Crystal, Symmetry, System, Functional, Remark, Result
InGaZnO4 (indium gallium zinc oxide), P2/m, "interstitial O complexed with interstitial O, cation-ordered structure, total magnetic moment 1 μB for q = +1 and 0 μB for q = 0", HSE06 hybrid DFT, "one charge is never the lowest (negative U); the pair isn't bound at some charges; one vibration describes it poorly; such barriers missed their lab check, and real ones can be far lower", "height of the crossing point above the initial-state minimum in the configuration coordinate diagram, electron capture at q = +1 0.11 eV"
alpha-aluminum(III) oxide, R-3c, "substitutional C on the Al site complexed with substitutional Si on the Al site, charge +1, C3 symmetry, atom: the defect's C, with 3 O as neighbours", r2SCAN meta-GGA, -, largest wavenumber from the one-atom partial Hessian (rest of the lattice frozen) 974 cm⁻¹; middle principal Einstein frequency of the atom with the rest of the lattice held fixed 971 cm⁻¹; single-atom vibrational frequency in the softest direction with all other atoms frozen 582 cm⁻¹
clean monoclinic HfO2(-111) surface, -, "F atom (in C4F5; bonded to C; F-C 1.30 Å; one of 2 alike) of reacted hexafluorobutadiene (split into C4F5 (on Hf and O) and F (on Hf)), areal coverage of 0.76 per square nanometer", r2SCAN ΔSCF on r2SCAN+rVV10 geometries, not checked against measurements; other products may be lower, "F 1s BE shift from gas-phase C4F6 F bonded to C with a 1.31 Å F–C bond -1.11 eV; initial-state part of the F 1s shift (relative to F bonded to C in gaseous C4F6, F-C 1.31 Å) -0.11 eV; final-state (screening) part of the F 1s shift (relative to F bonded to C in gaseous C4F6, F-C 1.31 Å) -1.00 eV"
reaction Ru(chd)(CO)3* + O* → Ru(cyclo[CH2CHCHCHCHCH])(CO)3* + OH* on Ru(10-15), -, "chd: 1,3-cyclohexadiene", rev-vdW-DF2, "this method missed its lab check; the barrier may be far too high, as the path may not begin at the reactant's lowest pose", barrier height from the separately adsorbed reactants 1.74 eV
P6_3mc ZnO with a substitutional Mo_Zn concentration of 5.9×10²⁰ cm⁻³ (1.39% of Zn sites), -, "regular array of uncharged dopant atoms, r2SCAN-optimized cell of the undoped host, site point group 3m, spin-orbit effects omitted", TASK on r2SCAN geometries, not checked against measurements, centre energy of the second-lowest majority-spin Mo d band in the conduction band relative to Ev 3.60 eV; bottom of the second-lowest majority-spin molybdenum d level in the conduction band above the valence band edge 3.33 eV; top of the second-lowest majority-spin Mo d level in the conduction band above the valence band edge 4.11 eV; filling fraction of the second-lowest Mo d level in the conduction band for the majority spin 0.0 %; share on Mo of the second-lowest majority-spin Mo d level in the conduction band 52 %
GaN (gallium mononitride), -, "substitutional Li on the Ga site complexed with substitutional Mg on the Ga site, M_tot = 1 μ_B at q = 0, M_tot = 2 μ_B at q = -1, metastable state at q = -1", r2SCAN + one-dimensional multiphonon theory with HSE06 coupling, "the spin is unsure; such values missed their lab check badly, and real capture can be far faster", "σn (direct multiphonon, 300 K, q = 0) 4.7e-16 cm²"
Cl occupying the oxygen site in amorphous 1:3:6 In-Ga-Zn oxide, -, "per-site values, averaged", HSE06 hybrid DFT, "a learned potential made the glass; not checked against measurements; some of the neutral vacancies are shallow in r2SCAN, and may ionise in a larger cell", "Fermi level, counted upwards from the conduction band minimum, at which the ion takes two electrons and parts into a neutral O vacancy and a distant ion (charge +1) 0.29 eV"
ferroelectric lithium metatantalate, R3c, Au in an interstitial position, HSE06 hybrid DFT, "a lower state may be missing; spin-orbit coupling matters here, and is left out; a less sure level; less sure for a partly filled d or f shell; a charge may not be stable; the host's gap is unsure; the guest may have taken a host atom's site; this method missed its lab check", (4+/3+) level relative to the valence band maximum 1.83 eV; (4+/3+) level's depth below the conduction band minimum 3.60 eV
GaAs (gallium monoarsenide), -, "Ta in an interstitial position, μ_tot(q = +1) = 2 μB, μ_tot(q = 0) = 1 μB", r2SCAN meta-GGA, one charge would lose its carrier to a band; such values missed their lab check, 0 K emission peak width (FWHM) for capture of a VBM hole by the 0 charge state 0.12 eV
amorphous In-Zn oxide (In:Zn = 5:1), -, "In atom (bonded to 6 O at 2.09 to 2.34 Å), defect-free, quenched sample 5", LAK on r2SCAN geometries, "such values missed their lab check, which had only other elements; a learned potential made the glass", nuclear quadrupole interaction constant C_Q(¹¹⁵In) -145 MHz
short-circuited VN(111)/Al0.86B0.14N(0001)/VN(111) capacitor with a wurtzite film and N-terminated electrodes, -, "single-domain film 8 cation planes thick, less abundant cation ordered in zigzag chains, VN in the rock-salt structure strained to match the film", spin-polarized r2SCAN+rVV10 on geometries relaxed without spin, the same calculation in r2SCAN+rVV10 missed its lab check; an electrode reconstructed; an interface reacted; sensitive to spin; includes any change in the interface's bonding, ΔφBn on switching P from pointing toward the electrode to pointing away from it 0.25 eV
4H-carborundum, -, "substitutional Ti on the Si site complexed with N in an interstitial position, 4H polytype, charge +2, spin 1/2, on the quasi-cubic site of Si, about Cs symmetry, nucleus: C with 1 N at 1.26 Å, 2 Si at 1.90 Å and 1 Ti at 2.79 Å, 1.26 Å from the atom with the most spin", PBEsol on HSE06 geometries, -, isotropic ¹³C hyperfine coupling constant -17.8 MHz; dipolar ¹³C hyperfine coupling constant T (A∥ = a_iso + 2T) 13.7 MHz; net spin within the atom's Voronoi cell 0.123 electrons
amorphous InZnO_x (In/Zn = 1/3), -, "Zn atom (bonded to 4 O; 3.53 Å from the defect) at two interstitial H from a split H2 (charge 0; as one H on metal and a hydroxyl; the metals nearest to either H are Zn at 1.6 Å, Zn at 1.7 Å, Zn at 2.5 Å, Zn at 2.5 Å and In at 2.7 Å)", r2SCAN meta-GGA, such values missed their lab check; a learned potential made the glass; includes a lasting rearrangement of the glass, C_Q(⁶⁷Zn) -18.8 MHz; quadrupolar asymmetry parameter ηQ 0.42
F diffusion along the Σ11 (113)[1-10] symmetric tilt grain boundary in fcc Ir, -, -, GGA-PBEsol, the same calculation in r2SCAN missed its lab check, "activation energy for diffusion along [1-10] (including any defect formation energy) 2.60 eV; activation energy for diffusion along [33-2] (including any defect formation energy) 3.67 eV; activation energy difference relative to bulk diffusion, along the easiest direction -0.67 eV; activation energy of the triple product sδD_gb minus that of bulk diffusion (easiest direction) -1.76 eV"
monocation [PdBr(H2O)3]⁺ in water solution, -, "four-coordinate square planar, total spin 0", ωB97M-V/SMD//B3LYP-D4 with 12 explicit outer waters, -, total IAO charge on the outer water molecules 0.48 e
"Ga interstitial at the a-SiO2/a-InGaZnO4 interface, structural model 2", -, "0.9 Å into amorphous InGaZnO4 from interface 2, bonded to 5 O at charge +3 and to 3 O + 1 Si at charge +1", HSE06 hybrid DFT, one site in one model; a metastable level; includes a wider rearrangement of the stack; not converged with the cell's size; its depth differs with its charge; this method missed its lab check, "E(+2/+1) − EV, with EV of amorphous InGaZnO4 1.07 eV; CTL (+2/+1) depth below the a-InGaZnO4 CBM 1.55 eV; E(+2/+1) − EV, with EV of amorphous SiO2 1.80 eV; CTL (+2/+1) depth below the a-SiO2 CBM 5.67 eV"
amorphous GaZnO_x (Ga/Zn = 1/5), -, "Zn atom (bonded to 3 O; 2.91 Å from the defect) at interstitial H (charge +1; as a hydroxyl; nearest metals Zn at 2.4 Å, Zn at 2.5 Å, Zn at 2.6 Å, Zn at 2.6 Å and Ga at 2.8 Å)", r2SCAN meta-GGA, "not checked against measurements; a learned potential made the glass; without the cell's charged background, about 0.2 eV higher per unit of positive charge; with the core hole its sign may differ", initial-state Zn 1s core-level shift (CLS) from the mean Zn binding energy in the defect-free film 0.94 eV; defect-induced initial-state shift in the Zn 1s binding energy of the same atom 0.14 eV
ordered Hf0.5Zr0.5O2, Pc, "substitutional Ag on the Hf site, polar orthorhombic phase, Hf and Zr in alternate (001) planes, charge 0, spin 1/2, about C1 symmetry, nucleus: Zr with 7 O at 2.02 to 2.27 Å, 2.1 Å from the atom with the most spin", HSE06 hybrid DFT, -, net spin within the atom's Voronoi cell -0.015 electrons; s-orbital spin population in the atom's PAW sphere -0.003 electrons; local p-channel spin population (PAW-sphere projection) -0.001 electrons; d-projected spin magnetization within the atom's PAW sphere -0.011 electrons
m-zirconium(IV) oxide, -, "substitutional C on the O site complexed with substitutional Sr on the Zr site, charge +1, spin 1/2, on the O site with 3 Zr at a mean 2.09 Å, about C1 symmetry, nucleus: Sr with 6 O at 2.31 to 2.44 Å and 1 C at 2.54 Å, part of the defect, 2.54 Å from the atom with the most spin", HSE06 hybrid DFT, this charge is never the stable one, f-orbital spin population in the atom's PAW sphere 0.002 electrons
reaction Ni(CH2CHCH2)2* → Ni(CH2CHCH2)* + CH2CHCH2* on Ni-terminated δ-Ni2Si(100) (axes b < a < c) precovered with 6.7 CH3 per nm², -, lateral cell area: 1.05 nm², optB88-vdW//rev-vdW-DF2, "the same calculation in rev-vdW-DF2 missed its lab check on clean surfaces' barriers; the layer rearranges into a higher form than its reference, and a lower one may exist; DFT didn't follow the whole path; it binds differently on the clean surface", "transition-state energy relative to that on the clean surface, both referenced to the gas phase 3.50 eV"
"Si0.5Ge0.5(100), with OH on each dimer's Si and H on its Ge, on alternate sides of the row", -, "etch step (*GeH)(*Si)2Si(OH) + HF(g) → (*Si)2SiF(OH) + *GeH2 (HF breaking the Si-Ge dimer bond), at a site where one Si atom starts bonded to O at 1.66, Si at 2.35, Si at 2.37, Ge at 2.47 Å, 1.22 nm² cell", transition-state theory on rev-vdW-DF2//r2SCAN+rVV10, r2SCAN+rVV10 missed its lab check on barriers; one random arrangement of the alloy, "log10 of the rate in s⁻¹ at which a free site reacts over the barrier with the gas at 1 Torr, 250 °C -5.0; log10 of the rate in s⁻¹ at which a free site reacts over the barrier with the gas at 1 Torr, 600 °C -1.7; common logarithm of the elementary-step rate constant in s⁻¹ at 25 °C, referenced to the adsorbed state -11.1; common logarithm of the elementary-step rate constant in s⁻¹ at 250 °C, referenced to the adsorbed state -0.8; common logarithm of the elementary-step rate constant in s⁻¹ at 600 °C, referenced to the adsorbed state 4.7"
reaction C2H5* → C2H4* + H* on Al-terminated Al3Ta(110) precovered with 4.3 C2H5 per nm², -, lateral cell area: 1.4 nm², r2SCAN+rVV10//rev-vdW-DF2, the same calculation in rev-vdW-DF2 missed its lab check on clean surfaces' barriers; it binds differently on the clean surface, "transition-state energy relative to that on the clean surface, both referenced to the gas phase 0.12 eV"
"hydroxylated wurtzite ZnO(0001), with 5.6 bridging OH per nm²", -, "F atom (bonded to B) of intact adsorbed BF3, coverage 0.92 per nm²", r2SCAN on r2SCAN+rVV10 geometries, the slab has an unscreened polarization field; a bond of the surface opens, "ground-state Bader charge of F -0.84 e; q_Bader(F) with the core hole (hole charge included) 0.01 e; screening electrons gained by the adsorbate with the core hole (Bader count, which overstates charge transfer) 0.14"
cubic yttrium sesquioxide, -, "substitutional Fe on the Y site, Y site with O coordination number 6 and average bond distance 2.28 Å, supercell moment 4 μB for charge +1, 5 μB for charge 0", DD-r2SCAN, such values missed their lab check, "lattice relaxation energy in charge state +1, starting from the relaxed structure of charge state 0 0.99 eV; Huang–Rhys factor in charge state +1, starting from the geometry of charge state 0 22; effective phonon energy ħΩ in charge state +1, along the +1/0 configuration coordinate 38 meV; lattice relaxation energy in charge state 0, starting from the relaxed structure of charge state +1 1.31 eV; Huang–Rhys factor in charge state 0, starting from the geometry of charge state +1 31; effective phonon energy ħΩ in charge state 0, along the +1/0 configuration coordinate 38 meV"
β-Ga2O3 (C2/m) with substitutional Y_Ga at a concentration of 3.2×10²¹ cm⁻³ (8.33% of Ga sites), -, "charge-neutral periodic doping, site bonded to 6 oxygen atoms, cell fixed to the undoped r2SCAN lattice, no spin-orbit interaction", TASK on r2SCAN geometries, not checked against measurements, electron–dopant scattering potential (rms matrix element × cell volume) for states 0.87 Å⁻¹ apart and 1.74 eV from the band edge 33 eV Å³
ordered Mg0.5Zn0.5Se, P-4m2, "substitutional As on the Zn site, ordered alloy", DD-RSH-CAM, a charge may not be stable, (3+/2+) level relative to the valence band maximum 0.28 eV; (3+/2+) level's depth below the conduction band minimum 3.47 eV; (-/2-) level relative to the valence band maximum 3.73 eV; (-/2-) level's depth below the conduction band minimum 0.02 eV
"adsorbed Ag monomer on compressively strained Ti(0001) (1.5%, biaxial)", -, -, RPBE, the same calculation in r2SCAN+rVV10 missed its lab check on metal adatoms, Eb of the adatom relative to the free atom (negative = bound) -2.424 eV
Ta-doped α-Ga2O3 (R-3c) with 3.12% of the Ga sites substituted (1.3×10²¹ cm⁻³), -, "q = 0 dopants in a periodic supercell, undoped-host r2SCAN lattice parameters, 1 site symmetry, scalar-relativistic", LAK on r2SCAN geometries, "not checked against measurements; another form is close in energy, and other methods may prefer it", Ta contribution to the conduction band minimum 2.4 %; CBM exchange splitting ΔEex (minority − majority) 0.022 eV
"Zr-substituted cubic SrTiO3 (Pm-3m) ([Zr] = 1.0×10²¹ cm⁻³, 6.25% of Ti sites)", -, "periodic dopants in the neutral charge state, lattice vectors of the r2SCAN-relaxed undoped host, spin-orbit effects omitted", LAK on r2SCAN geometries, not checked against measurements; forms that distort the whole host were lower, "doped-to-undoped conduction band velocity ratio at the filling level for one electron per dopant, corrected for supercell band folding 1; unfolded conduction-band spectral weight at the Fermi level expected for one electron per dopant 81 %; Zr character of the conduction band at the Fermi level corresponding to one electron per dopant 1.5 %; host CB weight on the substitution site before doping (at EF for one electron per dopant) 6.1 %"
reaction Cu(acac)2(g) + [Al(N(CH3)2)3]2(g) → Cu(s) + 2 Al(N(CH3)2)2(acac)(g) + 2 CH3NCH2(g) + H2(g), -, acac: acetylacetonate, ωB97M-V with measured sublimation enthalpies, this method missed its lab check, ΔH_rxn(298 K) 0.05 eV
AlAs, F-43m, "in compression along [111], other stresses relaxed", RPBE, past the first instability in r2SCAN, true compressive stress at 20% compression 20.5 GPa; true compressive stress at 21% compression 20.7 GPa; true compressive stress at 21.5% compression 20.7 GPa; true compressive stress at 22% compression 20.7 GPa; true compressive stress at 22.5% compression 20.4 GPa; true compressive stress at 23% compression 20.4 GPa
near-interface oxygen vacancy in a-HfO2/a-Al2O3, -, "in the amorphous Al2O3, 0.9 Å away from interface 1", HSE06 hybrid DFT, one site in one model; a metastable level; this method missed its lab check, "E(+1/0) − EV, with EV of amorphous HfO2 3.37 eV"